Crystal & Space group & Theory & Result \\
\hline
BiCa$_{2}$Br & No. 141 & r2SCAN+rVV10 & density 4.84 g/cm³; energy above competing phases 37 meV/atom; cohesive energy 3.64 eV/atom \\
TiZn$_{3}$Ge$_{2}$O$_{9}$ & No. 147 & DD-r2SCANH with spin-orbit coupling & excess of the least direct gap over the band gap by DD-r2SCANH 0.08 eV \\